DFT results

HSE12s+SOC predicts that hexagonal LuIrAl (P6̄2m) (-2.4% biaxial strain in the (0001) plane) has an electronic density of states near the Fermi level (within about 0.2 eV) of 0.570 states/eV per atom, a strain-induced change in total energy of 5.968 meV/atom and a direction-averaged in-plane stress σ_ip (positive for tension) of -2.241 GPa. r²SCAN+SOC gives rhombohedral RbPbBr₃ (R3̄c) a conduction-band effective mass of 0.25 m_e. TASK predicts that tetragonal Ra₂SH₂ (I4/mmm) has a calculated VBM–CBM gap of 4.02 eV. PBEsol gives PdPt2AsTe (P21/m) (on the lattice of PdNi2AsTe) a calculated VBM–CBM gap of 0.00 eV. PBEsol predicts that orthorhombic Na₂CoSe₂ (Ibam) (spins parallel) has a largest atomic spin magnetic moment of 2.023 μB. r2SCAN predicts that Ti2CrIr2CuGa2 (P-4m2) (P-4m2 order with 100% unlike pairs) has a magnetic moment per atom of 0.27 Bohr magnetons per atom. SCAN+rVV10 predicts that rhombohedral AmSb (R3̄m) (remark: doubtful: it includes the strain energy of another functional's geometry) has a ΔH_f of -0.86 eV atom⁻¹. PBEsol+DMFT predicts that BaCaRuInO6 (F-43m) (remark: not the ground state) has a largest lasting magnetic moment of any d shell in the paramagnetic regime of 2.361 μB and a max. instantaneous d moment of 2.675 μB. PET-OMAD-S (machine-learned potential) gives orthorhombic Ga₆P₄SbAs (C222) (on the lattice of In6P4SbAs) a bulk modulus of 21 GPa. rev-vdW-DF2 predicts that trigonal TePCl (P3m1) (remark: without LO-TO splitting) has an ω_max(Γ) of 343 cm-1. rev-vdW-DF2 predicts that orthorhombic GeO (Pnma) has a calculated VBM–CBM gap of 1.40 eV. SG4 predicts that monoclinic ordered Ta₀.₅Nb₀.₅I₃Br (C2) (+0.75% uniaxial strain along [010]) (remark: doubtful) has a directionally averaged hole effective mass (harmonic mean) of 0.809 m_e. vdW-DF2 gives cubic MgRh₂S₄ (Fd3̄m) (remark: without LO-TO splitting) an ω_max(Γ) of 353 cm-1. PBEsol predicts that hexagonal Zr₄SnC₂Sb (P6̄m2) has an electronic density of states near the Fermi level (within about 0.2 eV) of 0.471 states/eV per atom. vdW-DF3-opt1 gives cubic HfMnIrGe (F4̄3m) a softest optical mode frequency at q = 0 (negative if unstable) of 162.3 cm-1. HSE06 predicts that RbHSe (P21/m) has a calculated VBM–CBM gap of 3.60 eV.